With DFT-HSE06, we obtain for Mn on the Ge site in rutile germanium dioxide (charge 0, spin 3/2, about D2h symmetry, nucleus: O with 2 Ge at 1.88 Å and 1 Mn at 1.91 Å, 1.91 Å from the atom with the most spin, mean of 2 alike) a principal component of A(¹⁷O) with the smallest absolute value of -1.60 MHz, a principal component of A(¹⁷O) with the second-largest magnitude of 2.54 MHz, a largest-magnitude principal value of the ¹⁷O hyperfine tensor of 7.21 MHz and a core correction A_1c to the ¹⁷O Fermi-contact hyperfine coupling of -0.43 MHz.

With r²SCAN ΔSCF on r²SCAN+rVV10 geometries, we obtain for an Al atom (in AlBr2; bonded to 2 Br, and to 3 O of the surface) of the adsorbed product of the step O-H* + AlBr3 → O-AlBr2* + HBr on hydroxylated α-Al2O3(0001) termination with 15.3 μ-OH/nm² (θ = 0.73 nm⁻²) (remark: its lab check passed, but had no case like this; its calibration, in a metal, may not carry over; the product may have lower forms) an E_B(Al 2p3/2) (adsorbate-free surface E_vac = 0, calibrated to one experimental line) of 78.64 eV.

With DD-r²SCAN, we obtain for the In-H pair (In(Hf)–H(i)) in monoclinic hafnium oxide (P21/c, No. 14) (spin state with total moment 1 μB for defect charge -1 and 0 μB for defect charge -2, metastable form of the defect at charge -1) (remark: one charge is never the lowest (negative U); the pair isn't bound at some charges; the host also self-traps holes; such values missed their lab check) a vertical PL energy, valence band hole captured by the defect at q = -2 of 1.63 eV and a vertical optical ionization energy, hole to the valence band, initial charge state -1 of 5.65 eV.

With DD-r²SCAN, we obtain for the Ge-H pair (Ge(Si)–H(i)) in α-quartz silica (net spin moment: 0 μB for charge +1, 1 μB for charge 0) (remark: it has rearranged away from the named sites; one charge is never the lowest (negative U); one vibration describes it poorly; the carrier changes its orbital on the way; such barriers missed their lab check, and real ones can be far lower) a Marcus barrier for hole capture in charge state 0 of 0.95 eV.

With rev-vdW-DF2, we obtain for the elementary step *Hf(NH)F2 → *Hf(HF)NF on the Hf/N-terminated (100) surface of HfN (remark: this method missed its lab check; probably too high; no saddle, and the path may rise further) a barrier along the proposed path, relative to the adsorbed reactant of 2.68 eV.

Calculations on Mo on the Al site in V2AlC (vanadium aluminum carbide) (P63/mmc, No. 194) with PBEsol on r²SCAN geometries (remark: not checked against measurements) yield a heat of solution of molybdenum (references: bulk Mo and bulk Al) of 1.17 eV.

Calculations on a Ge dangling bond with two Ge and one Si back-bond near the SiO2/Si0.25Ge0.75(001) interface, the Si0.25Ge0.75 relaxed (0.5 Å into the Si0.25Ge0.75 from interface 2, total charge 0, reaction: Ge• + H2O → Ge-OH + H) with DFT-r2SCAN (remark: one path at one site in one model; the released atom ends up bonded, not free; an end point may not be fully relaxed; the path dips below its end; not checked against measurements) yield a reaction energy of 1.55 eV.

With DFT-HSE06, we obtain for an O vacancy near the interface of amorphous HfO2 on amorphous SiO2 (model 2) (0.3 Å into the amorphous HfO2 from interface 1) (remark: one site in one model; a lower structure may be missing; this method missed its lab check) a thermodynamic charge-state transition energy (+2/0) measured from the valence band top of amorphous HfO2 of 3.50 eV.

Calculations on 3C-SiC (space group F-43m) doped with 1.5×10²¹ cm⁻³ V occupying 3.12% of the Si sites (non-SOC calculation, ordered array of charge-neutral dopants, undoped r2SCAN cell parameters, dopant point group -42m) with TASK on r²SCAN geometries (remark: not checked against measurements; another form is close in energy, and other methods may prefer it) yield a total spin moment per impurity of 1 μ_B, an on-site magnetic moment of vanadium of 1.10 μ_B and a magnetization on the sites adjacent to V of -0.16 μ_B.

Calculations on Ta at the coherent interface of Rh(111) with Ru(0001) (one solute atom per 0.75 nm², matched at 1:1 surface cells, rotated by 0°, Ru strained by -0.6% and -0.6%) with DFT-r2SCAN (remark: not checked against measurements; an idealized interface, with no sites tried inside the Ru; the host has moments that may be an artifact; the conductor would break within itself first) yield an energy of segregation to the free ruthenium fracture surface from substitutional solution in bulk rhodium (negative when exothermic) of 2.74 eV.

With DFT-HSE06, we obtain for an O vacancy holding one H (charge 0; as H on metal; the missing O was bonded to 2 In and 2 Zn; nearest metals In at 2.0 Å, Zn at 2.2 Å, Zn at 2.2 Å, In at 2.2 Å and Ga at 2.7 Å) in low-density a-InGaZnO4 (ρ = 5.24 g/cm³) (remark: not checked against measurements; a learned potential made the glass; a separate and much higher structure than the next lower charge's; it may ionize in a larger cell) an energy relative to the average of the two neighboring charge states (positive if this form is never stable) of 2.39 eV.

Calculations on an In atom (bonded to 4 O; to 5 O without the defect; 2.75 Å from the defect) at an O vacancy holding one H (charge +1; as H on metal; the missing O was bonded to 2 In and 2 Zn; nearest metals Zn at 1.9 Å, In at 2.3 Å, Zn at 2.6 Å, In at 2.7 Å and Zn at 3.1 Å) in amorphous ternary oxide containing indium and zinc in a mole ratio of 1 to 2 with LAK on r²SCAN geometries (remark: such values missed their lab check, which had only other elements; a learned potential made the glass) yield a ¹¹⁵In quadrupole coupling C_Q (eQV_zz/h) of -105 MHz.

Calculations on the reaction H2S(g) → SH* + H* (dissociative adsorption; SH goes to the In atom and H to the As atom) at two bonded surface atoms (bare In and bare As) on clean InAs(110) surface (lateral cell area of 1.57 nm²) with HSE06-D3(BJ)//r²SCAN+rVV10 (remark: r2SCAN+rVV10 missed its lab check on barriers) yield a ΔE‡ (from the adsorbed state) of 1.05 eV, an apparent barrier referenced to separated reactants of 0.18 eV and a reverse activation energy of 1.10 eV.

With r²SCAN+rVV10, we obtain for one Li atom on free-standing pristine monolayer 1H-MoS2, at 6% biaxial tension (where it lands) (remark: the spin state depends on the k-mesh) a Hirshfeld spin population of Li, N↑ − N↓ of 0.00 μ_B and a total spin magnetic moment of 1 μ_B.

With DFT-HSE06, we obtain for the Cl-Ti pair (Cl(C)–Ti(Si)) in 4H-silicon carbide (4H polytype, charge 0, spin 1/2, on the quasi-cubic site of C and the quasi-cubic site of Si, about Cs symmetry, nucleus: Si with 4 C at 1.84 to 1.94 Å, 2.7 Å from the atom with the most spin, mean of 2 alike) (remark: the ground state is unsure) a site spin magnetisation (Voronoi-cell integration) of 0.017 electrons, an integrated s spin density inside the atomic PAW sphere of 0.003 electrons, a p-orbital spin population in the atom's PAW sphere of -0.002 electrons and an atomic d spin population ρ_d (PAW sphere) of 0.007 electrons.

With r²SCAN+rVV10//rev-vdW-DF2, we obtain for the reaction Cu(dmap)2* → Cu(CH3N(CH2)CH2CH(CH3)O)(dmap)* + H* on Al/Cu-terminated θ-CuAl2(101) (dmap: 1-dimethylamino-2-propoxide) (remark: this method puts whole depositions too far uphill; a bond is so stretched that an adsorbate may be little more than its pieces; the surface itself rearranges) a ΔE_r (each adsorbed species calculated separately) of 0.04 eV.

Calculations on an extra Mg atom in amorphous Ru50Ti50 (relaxed from the largest voids, mean over sites) with DFT-r2SCAN (remark: a learned potential made the glass) yield a Bader charge of Mg at the saddle point of the lowest-barrier hop of 1.50 e, an atomic volume of Mg from Bader analysis, saddle point of the easiest hop of 5.7 Å³, a m_Mg at the transition state (TS) of the lowest-barrier hop of 0 μ_B and a d_min(Mg–X), X = any atom, at the lowest-energy-barrier saddle point of 2.57 Å.

Calculations on an ordered alloy with Bi on 1 of 8 P sites in InP (indium phosphide) (F-43m, No. 216) (F-43m In8P7Bi cell, zero net charge, (111)[11-2] shear deformation with all other strains free to relax) with DFT-r2SCAN yield a relative change in shear-plane spacing at 21% shear strain of -0.3 %, a relative change in shear-plane spacing at 22.8% shear strain of -0.4 %, a relative change in shear-plane spacing at 24.5% shear strain of -0.4 %, a relative change in shear-plane spacing at 26.2% shear strain of -0.6 %, a relative change in shear-plane spacing at 28% shear strain of -0.7 % and a relative change in shear-plane spacing at 31.5% shear strain of -0.8 %.

Calculations on the reaction Ge-Ge + NH3 → Ge-NH2 + H-Ge of one molecule with one Ge-Ge bond in amorphous GeSe (at one 2.64 Å bond picked as typical, with the attacked Ge bonded to 2 Se and 1 Ge, and the leaving Ge to 2 Se and 2 Ge at angles of 109°, 111° and 131° to the bond) with PBE0-D3(BJ) on r²SCAN+rVV10 geometries (remark: barely checked against measurements; a learned potential made the glass; other bonds change too; probably about 0.2 eV too low, to judge by coupled cluster on molecules; includes a lasting rearrangement of the glass) yield a reaction barrier measured from the free molecule and the empty glass of 2.52 eV.

With DFT-HSE06, we obtain for Pt on the Al site in Al3YN4 (Cm, No. 8) (atomically ordered alloy, substitution at the 2a Wyckoff site, 4 neighbouring N atoms, average site–N distance 1.95 Å) a minimum Pt–N interatomic distance in charge state +3 of 1.81 Å, an off-centre displacement of the Pt atom at charge +3 of 0.60 Å, a minimum Pt–N interatomic distance in charge state +2 of 1.91 Å, an off-centre displacement of the Pt atom at charge +2 of 0.76 Å, a minimum Pt–N interatomic distance in charge state +1 of 1.91 Å and an off-centre displacement of the Pt atom at charge +1 of 0.12 Å.

With harmonic transition-state theory on rev-vdW-DF2, we obtain for the reaction MoH2(EtCp)2* → MoH(EtCp)2* + H* on Mo(110) precovered with 9.1 NH per nm² (lateral cell area: 1.75 nm²) (remark: this method missed its lab check on clean surfaces' barriers; the layer rearranges into a higher form than its reference, and a lower one may exist; an adsorbate's ring lies on the surface, and has nearly left its metal; the layer has a lower arrangement that the search missed; the barrier may be far too high, as the path may not begin at the reactant's lowest pose; may be too fast, as any rise to the separated fragments isn't counted) a log10 of the forward rate coefficient in s⁻¹ at 200 °C of 9.6, a log10 of the forward rate coefficient in s⁻¹ at 300 °C of 10.2 and a log10 of the forward rate coefficient in s⁻¹ at 400 °C of 10.7.

Calculations on upward diffusion of subsurface oxygen at the Al/Co-terminated (110) facet of CoAl (O coverage 10.3 nm⁻² (7 per cell), least strongly bound atom, lowest-energy site at depth 2.15–4.3 Å → lowest-energy subsurface site at depth ≤ 2.15 Å, others stay on the surface) with BEEF-vdW on rescaled rev-vdW-DF2 geometries (remark: not checked against measurements; magnetic, but relaxed without spin; not the effective barrier, as the route passes a lower minimum that would trap the atom) yield an E_TS − E_IS without zero-point energy of 0.13 eV.

Calculations on a C atom (in C12H33N4Zr; bonded to 2 H, N and C; C-N 1.49 Å, C-C 1.51 Å) of reacted Zr(NEtMe)4 (turned into C12H33N4Zr (with H from the slab, on O)) on β-Si3N4(0001) with 6.0 OH and 6.0 NH per nm² (coverage 0.67 per nm²) with r²SCAN ΔSCF on r²SCAN+rVV10 geometries (remark: not checked against measurements; the surface is metastable, as it has a lower form; other products may be lower) yield a C 1s BE shift vs. the C bonded to C, N and 2 H in tetrakis(ethylmethylamino)zirconium vapour of 0.73 eV, an initial-state part of the C 1s shift (relative to C bonded to 2 H, N and C in gaseous Zr(NEtMe)4) of 1.46 eV and a final-state (screening) part of the C 1s shift (relative to C bonded to 2 H, N and C in gaseous Zr(NEtMe)4) of -0.73 eV.

With DFT-r2SCAN, we obtain for a Ga atom (with a share of the trapped electrons; neighbours O at 1.91, 1.94 and 1.95 Å; nearest metal Zn at 2.42 Å; 1.6 Å from the defect) at an O vacancy with one H 2.8 Å away (charge -1; as H on metal; the missing O was bonded to 1 Ga and 2 Zn; the metals nearest to the vacant site are Zn at 1.5 Å, Ga at 1.6 Å, Zn at 1.9 Å, Zn at 3.2 Å and Zn at 3.5 Å) in amorphous ternary oxide containing gallium and zinc in a mole ratio of 1 to 5 (remark: such values missed their lab check; a learned potential made the glass; metals trap two of the electrons, and in HSE06 such forms are almost never as stable as charge +1) a quadrupole interaction constant C_Q of the ⁷¹Ga nucleus of 24.2 MHz and an asymmetry parameter of the nuclear quadrupole interaction of 0.76.

Calculations on an O atom (bonded to 4 Zn; 3.87 Å from the defect) at an O vacancy (charge 0; the missing O was bonded to 1 Ga and 3 Zn; nearest metals Zn at 1.5 Å, Ga at 1.7 Å, Zn at 2.2 Å, Zn at 2.2 Å and Zn at 3.3 Å) in amorphous Ga-Zn oxide (Ga:Zn = 1:2) with DFT-r2SCAN (remark: such values missed their lab check; a learned potential made the glass) yield a nuclear quadrupole coupling constant C_Q of ¹⁷O of 3.67 MHz and an asymmetry parameter of the nuclear quadrupole interaction of 0.57.

Calculations on Mn on Ga's site next to Sc on Ga's site in wurtzite GaN (P63mc) (charge +1, spin 3/2, about Cs symmetry, nucleus: Ga with 4 N at 1.93 to 1.98 Å, 3.25 Å from the atom with the most spin, mean of 2 alike) with DD-PBE0 on HSE06 geometries (remark: the sign means little, as η is near 1) yield a C_Q(⁶⁹Ga) of 8.57 MHz.

Calculations on an O atom (bonded to 2 In and 2 Ga; to 2 In and 1 Ga without the defect; 3.87 Å from the defect) at an O vacancy (charge +2; the missing O was bonded to 3 In and 1 Ga; nearest metals In at 2.1 Å, In at 2.2 Å, In at 2.6 Å, Ga at 2.6 Å and In at 3.6 Å) in amorphous ternary oxide containing indium and gallium in a mole ratio of 3 to 1 with LAK on r²SCAN geometries (remark: such values missed their lab check; a learned potential made the glass) yield a nuclear quadrupole coupling constant C_Q of ¹⁷O of 2.54 MHz.

Calculations on the aqueous cleavage of the Nb-O bond of NbO(OH)2-ONbO(OH)2 (a cluster model of Nb2O5) by H3PO4 (3 further explicit waters, etchant at 1 mol/L, a path on which the metal first binds the new group) with PBE0-D3(BJ)/SMD//B3LYP-D4 (remark: this method missed its lab check; includes the metal's uptake of water; the metal may hold too few waters; forms with a further bridge, which can be much lower, were left out) yield a ΔG of the reactant complex vs. separated reactants (25 °C) of -14.5 kJ/mol, a free energy of the Nb–O bond-forming transition state TS1 relative to the isolated reactants at 25 °C of -0.2 kJ/mol, a relative Gibbs energy ΔG of the intermediate (bond uncleaved, incoming non-water group bound to the metal, 25 °C, separated reactants as zero) of -40.8 kJ/mol, a G_rel(TS2) at 25 °C (Nb–O bond rupture, isolated reactants = 0) of -10.2 kJ/mol and a free energy of the product complex with respect to the isolated reactants at 25 °C of -23.2 kJ/mol.

Calculations on the B-vacancy pair (B(Al)–V(N)) in AlN (aluminum nitride) (charge 0, spin 1/2, about Cs symmetry, nucleus: Al with 4 N at 1.88 to 1.94 Å, 3.01 Å from the atom with the most spin) with DD-PBE0 on HSE06 geometries (remark: the isotropic part lacks core polarization) yield an isotropic hyperfine parameter a for ²⁷Al of 15.9 MHz and a ²⁷Al dipolar hyperfine coupling b (A_∥ = a_iso + 2b) of 0.91 MHz.

Calculations on the monoanion [Bi(C6H4O2)2]⁻ in water solution (distorted seesaw, singlet, ligand bound by 4 phenolic O; ligand, in any protonation state: catecholate) with ωB97M-V/SMD//B3LYP-D4 with no outer waters yield an IAO charge on Bi of 1.69 e and a mean intrinsic atomic orbital charge per catecholate ligand of -1.34 e.

With DFT-r2SCAN, we obtain for WC (tungsten carbide) (P-6m2, No. 187) (structure type WC, [0001] tensile test with a constant 2 GPa equal triaxial tensile prestress, otherwise relaxed, stress and strain zeroed after prestressing) (remark: past the first instability in r2SCAN) a dilatation at 27.5% applied strain in tension of 18.0 %, a dilatation at 30% applied strain in tension of 19.3 %, a dilatation at 32.5% applied strain in tension of 20.7 % and a dilatation at 35% applied strain in tension of 21.8 %.

Calculations on the polar Pca2₁ phase of ZrO2 with 6.25 cat.% Ba and compensating vacancies on 3.12% of O sites (on a (001) polar-phase template at +2% epitaxial strain, in its own energetically favored orientation, one Zr30Ba2O62 quasirandom configuration) with DFT-PBEsol (remark: not checked against measurements) yield a shortest axis of the pseudocubic unit cell of 5.005 Å, an intermediate pseudo-cubic cell parameter of 5.150 Å and a longest edge of the pseudocubic cell of 5.405 Å.